| Crystal | Space group | Case | Method | Remark | Result |
|---|---|---|---|---|---|
| a-InGaZnO (In:Ga:Zn = 1:1:2) | - | Ga atom (bonded to 5 O; 3.54 Å from the defect) at interstitial H (charge -1; as a hydroxyl; nearest metals Zn at 2.5 Å, In at 2.6 Å, Zn at 2.6 Å, Zn at 2.9 Å and Zn at 3.0 Å) | HSE06 on r2SCAN geometries | such values missed their lab check; a learned potential made the glass; it may ionize in a larger cell; metals trap two of the electrons, and in HSE06 such forms are almost never as stable as charge +1; includes a lasting rearrangement of the glass | quadrupole coupling C_Q of ⁷¹Ga 21.3 MHz |
| Si–O bond scission in aqueous Si(OH)₃-OSi(OH)F₂, a molecular model of SiO₂, by H2O with the aid of H₃PO₄ | - | 3 extra explicit H2O, [etchant] = 1 M, associative pathway | ωB97M-V/C-PCM//B3LYP-D4 | this method missed its lab check; in ωB97M-V/SMD it lies below a neighboring minimum, so is no barrier from that side | Gibbs energy of the first transition state relative to the separated reactants (Si-O forms, 25 °C) 38.0 kJ/mol; Gibbs energy of the second transition state relative to the separated reactants (H transfer, 25 °C) 74.8 kJ/mol; Gibbs energy of the third transition state relative to the separated reactants (Si-O breaks and H transfer, 25 °C) 66.2 kJ/mol |
| conversion of CH₃C(O)OOH and GeH(GeH₃)₂(SiH₃) to CH₃COOH and GeH(GeH₃)(SiH₃)(OGeH₃) in an aqueous medium | - | in pure water, 1 M undissociated molecules, continuum solvation only | ωB97M-V/C-PCM//B3LYP-D4 | checked against only a few measurements | Gibbs energy of reaction at 25 °C -327.9 kJ/mol |
| dissociative ionization of gaseous Si(CF₃)F into Si(CF₃) + F⁺ + 2 e⁻ by electron impact | - | - | B2GP-PLYP-D3(BJ)//ωB97X-D3(BJ) | not checked against measurements | thermochemical threshold energy at 0 K 23.57 eV |
| amorphous Al2O3 with 7.2 OH per nm² | - | reaction O-H* + Ru(tmm)(CO)3 → O-Ru(CO)3(tmm·H)* (Ru(tmm)(CO)3 = tricarbonyl(trimethylenemethane)ruthenium) at a full inhibitor layer of bis(dimethylamino)dimethylsilane (bound by SiMe2(NMe2)2 + H* → SiC4H12N* + C2H7N; 1.8 per nm²), 1.11 nm² cell | rev-vdW-DF2//r2SCAN+rVV10 | not checked against measurements; an unconfirmed saddle; one patch of a glass that a learned potential made; the slab has a lower form | transition-state energy (relative to the separated reactants) 1.21 eV; activation barrier (from the adsorbed state) 1.70 eV; shift of the transition-state energy by the inhibitor (inhibited less uninhibited surface, each at its best site) 0.51 eV |
| YZnGe | P6₃/mmc | r²SCAN geometry | LAK | - | product ρλ of resistivity and mean free path (constant mean free path, along a) 34.1 ×10⁻¹⁶ Ω m²; product ρλ of resistivity and mean free path (constant mean free path, along c) 55.4 ×10⁻¹⁶ Ω m²; product ρλ of resistivity and mean free path (constant mean free path, from the conductivity's mean over directions) 39.1 ×10⁻¹⁶ Ω m² |
| pristine RuAl (110) facet | - | Si atom (in SiH; bonded to H, and to 2 Ru of the surface) of reacted SiH2 (split into SiH (on Ru) and H (on Ru)), adsorbed at a surface density of 1.00 × 10¹⁴ per cm² | PBEsol ΔSCF on r2SCAN+rVV10 geometries | not checked against measurements; other products may be lower | core-level Si 2p3/2 binding-energy shift (relative to Si bonded to 2 H in gaseous SiH2, after adding the adsorbate-free surface's work function) -4.28 eV |
| gaseous CFCl2I | - | name: dichlorofluoroiodomethane | ωB97X-D3(BJ) | - | Hirshfeld charge on the C atom 0.06 e; Hirshfeld charge on the F atom -0.07 e; Hirshfeld charge on each Cl atom -0.01 e; Hirshfeld charge on the I atom 0.04 e |
| a-In-Ga-O (In:Ga = 1:2) containing an O_i defect | - | at a site where it rests at charge 0 as a peroxide ion, with O bonded to Ga at 1.82 Å, and O bonded to Ga at 1.81 Å, Ga at 2.22 Å | r²SCAN | a learned potential made the glass; not checked against measurements, and a related check on crystals missed; a single hole may be bound too weakly; one site in one model; includes a lasting rearrangement of the glass; a lower form of another sort isn't counted; the holes would rather be in the valence band | transition level below conduction band (-1/-2) 1.79 eV; transition level above valence band (-1/-2) -0.02 eV |
| Si0.5Ge0.5(100), with OH on each dimer's Si and H on its Ge, on alternate sides of the row | - | 1.22 nm² of surface per supercell | HSE06-D3(BJ)//r2SCAN+rVV10 | one random arrangement of the alloy | highest occupied level of the slab (relative to vacuum) -4.98 eV; lowest unoccupied level of the slab (relative to vacuum) -3.09 eV |
| a-InGaZnO (In:Ga:Zn = 3:2:1) | - | O atom (bonded to 1 In and 2 Ga; 3.94 Å from the defect) at an O vacancy (charge 0; the missing O was bonded to 2 In and 2 Ga; nearest metals In at 2.1 Å, In at 2.1 Å, Ga at 2.1 Å, Ga at 2.4 Å and In at 3.5 Å) | LAK on r2SCAN geometries | such values missed their lab check; a learned potential made the glass | quadrupole coupling C_Q of ¹⁷O 2.70 MHz |
| Sc-doped layered hexagonal GaN (16.7% of cation sites, layers held flat) | - | film constrained in plane to the (0001) net of the wurtzite phase, equibiaxial strain +2%, alloy modeled by one Ga₄₀Sc₈N₄₈ SQS | HSE06 on r2SCAN+rVV10 geometries | this method missed its lab check | calculated band gap (counting any defect levels) 3.0 eV |